| formula | functional | remark | isochoric specific heat capacity from harmonic phonons at 500 K [J/(g K)] | isochoric specific heat capacity from harmonic phonons at 600 K [J/(g K)] |
|---|---|---|---|---|
| amorphous Ni64Si36 | DFT-r2SCAN | a learned potential made the glass; some cells are partly ordered | 0.500 | 0.507 |